{"formula": "K2BaTe2", "sg": "P-3m1", "xc": "r2SCAN+rVV10", "average volume per atom [Å3/atom]": 43.0}
{"formula": "HfSi3", "sg": "Cmmm", "xc": "r²SCAN", "average volume per atom [Å3/atom]": 16.1}